{"formula": "trigonal GaInTe", "sg": "P3m1, no. 156", "xc": "rev-vdW-DF2", "magnetic moment [μB per atom]": 0.0}
{"formula": "Zn4TeS3", "sg": "Pmm2", "xc": "HSE06+D3", "magnetic moment [μB per atom]": 0.0}
{"formula": "orthorhombic IrY2La", "sg": "Pnma, no. 62", "xc": "DFT (r2SCAN)", "remark": "the magnetic order is undecided", "magnetic moment [μB per atom]": 0.1}
{"formula": "monoclinic CrPb15S48", "sg": "Cm, no. 8", "xc": "r2SCAN+rVV10", "remark": "the magnetic order is undecided", "magnetic moment [μB per atom]": 0.1}
{"formula": "cubic Ba4GeP4", "sg": "P-43n, no. 218", "xc": "r2SCAN+rVV10", "magnetic moment [μB per atom]": 0.0}
{"formula": "cubic Nb31TiN32", "sg": "Pm-3m, no. 221", "xc": "DFT (r2SCAN)", "magnetic moment [μB per atom]": 0.0}
{"formula": "monoclinic Na2Mn2C12O12·2H2O", "sg": "P2_1/c, no. 14", "xc": "DFT (r2SCAN)", "magnetic moment [μB per atom]": 0.0}
{"formula": "orthorhombic Al3Pu2Ge3", "sg": "Pmmm, no. 47", "xc": "r2SCAN+rVV10", "magnetic moment [μB per atom]": 0.0}
{"formula": "trigonal Bi3SbTe2", "sg": "P3m1, no. 156", "xc": "r2SCAN+rVV10", "magnetic moment [μB per atom]": 0.0}
{"formula": "tetragonal Cu8BaAs4", "sg": "I4/m, no. 87", "xc": "DFT (r2SCAN)", "magnetic moment [μB per atom]": 0.0}
{"formula": "orthorhombic CuGd2CsS4", "sg": "Cmcm, no. 63", "xc": "DFT (r2SCAN)", "magnetic moment [μB per atom]": 0.0}
{"formula": "cubic Ta63ScN64", "sg": "Fm-3m, no. 225", "xc": "DFT (r2SCAN)", "magnetic moment [μB per atom]": 0.0}